Q: What does r2SCAN+D4 give for F3HO2P2 (No. 2)?
A: The crystallographic density D_x is 2.16 g/cm^3 and the E_compound − E_competing phases is 112 meV per atom.

Task: estimate the r²SCAN result for CsP2Rh4Zn2 (No. 123).
Answer: crystallographic density D_x 7.31 g/cm^3, E_compound − E_competing phases 47 meV per atom, cohesive energy (E_coh) 4.21 eV/atom and DOS at E_F 0.28 per eV per atom

Task: estimate the r²SCAN result for SrRhF7 (C2/m).
Answer: crystallographic density D_x 3.88 g/cm^3 and cohesive energy (E_coh) 3.91 eV/atom

Q: What does r²SCAN give for neptunium tetraboride (No. 127)?
A: The crystallographic density D_x is 9.03 g/cm^3, the E_compound − E_competing phases is -105 meV per atom, the cohesive energy (E_coh) is 6.42 eV/atom and the DOS at E_F is 0.21 per eV per atom.

Task: estimate the GGA-PBE result for MnSiY (No. 129).
Answer: crystallographic density D_x 5.18 g/cm^3, E_compound − E_competing phases -1 meV per atom, cohesive energy (E_coh) 4.80 eV/atom and DOS at E_F 0.76 per eV per atom

Task: estimate the r2SCAN+rVV10 result for CsCdAuO2 (Cmme).
Answer: crystallographic density D_x 7.61 g/cm^3, E_compound − E_competing phases 93 meV per atom and cohesive energy (E_coh) 3.33 eV/atom

Q: What does r²SCAN give for MgV2H6 (I4/mmm)?
A: The crystallographic density D_x is 3.44 g/cm^3, the E_compound − E_competing phases is 16 meV per atom, the cohesive energy (E_coh) is 3.05 eV/atom and the DOS at E_F is 0.02 per eV per atom.

Q: What does r²SCAN give for MoN2SSn (No. 156)?
A: The crystallographic density D_x is 5.87 g/cm^3, the E_compound − E_competing phases is 256 meV per atom and the cohesive energy (E_coh) is 4.49 eV/atom.

Q: What does r²SCAN give for As2Fe2K (No. 139)?
A: The crystallographic density D_x is 4.61 g/cm^3 and the cohesive energy (E_coh) is 3.58 eV/atom.

Q: What does r²SCAN give for L10 FeGaNi2 (No. 139)?
A: The crystallographic density D_x is 8.65 g/cm^3, the E_compound − E_competing phases is 24 meV per atom, the cohesive energy (E_coh) is 4.44 eV/atom and the DOS at E_F is 1.09 per eV per atom.

Task: estimate the r²SCAN result for Li6NpO6 (No. 166).
Answer: crystallographic density D_x 4.24 g/cm^3, E_compound − E_competing phases -17 meV per atom and cohesive energy (E_coh) 4.87 eV/atom

Task: estimate the r2SCAN+rVV10 result for Zn(OH)2·3H2O (No. 9).
Answer: crystallographic density D_x 2.45 g/cm^3, E_compound − E_competing phases 18 meV per atom and cohesive energy (E_coh) 3.61 eV/atom

Task: estimate the r²SCAN result for Fe6Ge5 (No. 12).
Answer: crystallographic density D_x 8.00 g/cm^3, E_compound − E_competing phases 103 meV per atom, cohesive energy (E_coh) 4.26 eV/atom and DOS at E_F 0.42 per eV per atom

Task: estimate the r²SCAN result for BiCoSc (No. 216).
Answer: crystallographic density D_x 8.52 g/cm^3, cohesive energy (E_coh) 4.02 eV/atom and DOS at E_F 0.86 per eV per atom

Q: What does r²SCAN give for Al4Ba3Si2 (No. 189)?
A: The crystallographic density D_x is 3.64 g/cm^3, the E_compound − E_competing phases is 0 meV per atom, the cohesive energy (E_coh) is 3.73 eV/atom and the DOS at E_F is 0.51 per eV per atom.

Q: What does r2SCAN+rVV10 give for Br4Cs2I2Pd (No. 139)?
A: The crystallographic density D_x is 4.99 g/cm^3, the E_compound − E_competing phases is -9 meV per atom and the cohesive energy (E_coh) is 2.77 eV/atom.

Task: estimate the r²SCAN result for Al2CuO12Si4 (No. 5).
Answer: crystallographic density D_x 1.71 g/cm^3, E_compound − E_competing phases 119 meV per atom and cohesive energy (E_coh) 6.10 eV/atom

Q: What does r²SCAN give for Ba5Pb3 (No. 140)?
A: The crystallographic density D_x is 5.99 g/cm^3, the E_compound − E_competing phases is 20 meV per atom, the cohesive energy (E_coh) is 3.07 eV/atom and the DOS at E_F is 0.21 per eV per atom.

Q: What does r2SCAN+U give for spinel Mn ferrite (No. 227)?
A: The crystallographic density D_x is 4.93 g/cm^3.
In the lab, it shows a density of 5 g/cm³ (spinel, X-ray density).

Task: estimate the r2SCAN+U result for Ba2MnTcO6 (P-6m2).
Answer: crystallographic density D_x 6.08 g/cm^3 and E_compound − E_competing phases 53 meV per atom

Task: estimate the r2SCAN+rVV10 result for CsAgCd2F6 (Pmc21).
Answer: crystallographic density D_x 5.97 g/cm^3 and cohesive energy (E_coh) 3.51 eV/atom

Q: What does GGA-PBE give for Co3Sb3TiV2 (No. 44)?
A: The crystallographic density D_x is 7.65 g/cm^3, the E_compound − E_competing phases is 24 meV per atom, the cohesive energy (E_coh) is 4.68 eV/atom and the DOS at E_F is 1.05 per eV per atom.

Q: What does GGA-PBE give for BFeMo (No. 62) (no spin)?
A: The crystallographic density D_x is 8.73 g/cm^3, the cohesive energy (E_coh) is 6.19 eV/atom and the DOS at E_F is 1.14 per eV per atom.

Q: What does r2SCAN+rVV10 give for Fe2KS4Tc (No. 8)?
A: The crystallographic density D_x is 3.22 g/cm^3, the E_compound − E_competing phases is 140 meV per atom and the cohesive energy (E_coh) is 4.39 eV/atom.